Simulation summary

Q: What does Boltzmann equation in PET-MAD, on a structure that the potential relaxed and DFT didn't give for monoclinic ordered AuSbTe0.5Se0.5 (space group P2_1/c) (temperature: 300)?
A: The directionally averaged lattice contribution to the thermal conductivity at room temperature (MLFF + BTE) is 1.39 W/(m·K), the lattice thermal conductivity along the most conductive direction at room temperature from the Boltzmann transport equation with a machine-learned potential is 2.15 W/(m·K), the lowest directional lattice thermal conductivity at room temperature from the Boltzmann transport equation with a machine-learning interatomic potential is 0.63 W/(m·K), the ratio of κL along the most conductive direction to that along the least conductive at room temperature (Boltzmann transport, ML interatomic potential) is 3.40, the average lattice thermal conductivity without isotope scattering at room temperature from the Boltzmann transport equation with a machine-learned interatomic potential is 1.39 W/(m·K) and the mode-averaged relative phonon linewidth ⟨Γ/ω⟩ (MLFF + BTE, 300 K) is 1.58 %.